Ta6Mo5Pt (Immm), (001) surface by r²SCAN => r2SCAN molecular adsorption energy of CH₄ -0.05 eV
Mn₂FeGe₃(001) slab (Cmmm) by r²SCAN => specific surface energy 1.41 J m⁻²
Mg₆VO₈ (Fm3̄m) by HSE06 => total magnetic moment per atom 0.00 Bohr magnetons per atom
SrNiF₄ (Cmc2₁) by r²SCAN => shear modulus G 30 GPa, modulus of elasticity in tension 80 GPa